Simulation summary

Calculations on C15 Co2Nb ((110) plane strained biaxially by -2.25%) with PET-MAD-S 1.6 (machine-learned potential) yield a strain-induced change in total energy of 16.16 meV atom⁻¹ and a mean in-plane normal stress in the tension-positive convention of -9.660 GPa.
Calculations on trigonal HgTe (space group P3_221) ((0001) biaxial strain, ε∥ = +2.25%, ε⊥ = 0) with PET-MAD-S 1.6 (machine-learned potential) yield a strain-induced change in total energy of 2.593 meV atom⁻¹ and a mean in-plane normal stress in the tension-positive convention of 0.505 GPa.
Calculations on rhombohedral MnO (space group R-3m) ((0001) biaxial strain, ε∥ = -1.5%, ε⊥ = 0) with PET-OMat-S (machine-learned potential) (remark: doubtful) yield a strain-induced change in total energy of 5.409 meV atom⁻¹ and a mean in-plane normal stress in the tension-positive convention of -5.269 GPa.
With GFN1-xTB (tight binding), we obtain for rhombohedral B4GaN5 (space group R3m) ((10-10) plane strained biaxially by +2%) a strain-induced change in total energy of 11.22 meV atom⁻¹ and a mean in-plane normal stress in the tension-positive convention of 12.33 GPa.
With PET-OMAD-S (machine-learned potential), we obtain for trigonal Nb3O9Pb2Sn (space group P-3m1) ((0001) plane strained biaxially by +1.6%) a strain-induced change in total energy of 3.248 meV atom⁻¹ and a mean in-plane normal stress in the tension-positive convention of 2.487 GPa.
With MACE-MPA-0 (machine-learned potential), we obtain for trigonal CNb2 (space group P-3m1) ((0001) plane strained biaxially by +0.8%) a strain-induced change in total energy of 2.400 meV atom⁻¹ and a mean in-plane normal stress in the tension-positive convention of 3.368 GPa.
Calculations on double perovskite MgO6Sr2W (space group I4/m) ((001) biaxial strain, ε∥ = +2%, ε⊥ = 0) with r2SCAN meta-GGA yield a strain-induced change in total energy of 9.459 meV atom⁻¹ and a mean in-plane normal stress in the tension-positive convention of 5.806 GPa.
Calculations on orthorhombic Hf2LaO7Y (space group Imma) ((100) plane strained biaxially by -0.5%) with DFT (PBEsol) yield a strain-induced change in total energy of 0.793 meV atom⁻¹ and a mean in-plane normal stress in the tension-positive convention of -1.721 GPa.
Calculations on tetragonal O6PbSrTi2 (space group I4mm) (-0.75% uniaxial strain parallel to [001]) with DFT (PBEsol) yield a strain-induced change in total energy of 0.220 meV atom⁻¹ and a uniaxial stress (tension positive) of -0.759 GPa.
Calculations on rhombohedral C7Si6Ti (space group R3m) (-0.75% uniaxial strain parallel to [0001]) with PET-OMat-S (machine-learned potential) yield a strain-induced change in total energy of 0.862 meV atom⁻¹ and a uniaxial stress (tension positive) of -3.404 GPa.
Calculations on InGa3Al2N6 (space group Cm) (+2% uniaxial strain along [010], other dimensions held) with PET-OMAD-S+D3(BJ) (machine-learned potential) yield a strain-induced change in total energy of 4.427 meV atom⁻¹ and a uniaxial stress (tension positive) of 6.082 GPa.
Calculations on monoclinic SSe3W2 (space group P2/m) ((001) biaxial strain, ε∥ = +2%, ε⊥ = 0) with GFN1-xTB (tight binding) yield a strain-induced change in total energy of 9.415 meV atom⁻¹ and a mean in-plane normal stress in the tension-positive convention of 3.953 GPa.
Calculations on monoclinic HfNbO8Ti2 (space group Cm) ((100) plane strained biaxially by +0.8%) with SevenNet-l3i5 (machine-learned potential) yield a strain-induced change in total energy of 1.178 meV atom⁻¹ and a mean in-plane normal stress in the tension-positive convention of 1.769 GPa.
With MACE-MPA-0 (machine-learned potential), we obtain for BiRu2AsO6 (space group R3) (-0.5% biaxial strain in the (0001) plane) (remark: doubtful: it relaxed to a cell whose proportions differ from the given one's by over 8%) a strain-induced change in total energy of 0.335 meV atom⁻¹ and a mean in-plane normal stress in the tension-positive convention of -0.833 GPa.
With rev-vdW-DF2, we obtain for YGe2SbTe5 (space group P3m1) (-1.5% biaxial strain in the (0001) plane) a strain-induced change in total energy of 3.452 meV atom⁻¹ and a mean in-plane normal stress in the tension-positive convention of -1.222 GPa.
With r2SCAN meta-GGA, we obtain for trigonal Ge2PbSi (space group P3m1) ((0001) plane strained biaxially by -1.5%) (remark: doubtful: it includes the strain energy of another functional's geometry) a strain-induced change in total energy of 0.172 meV atom⁻¹.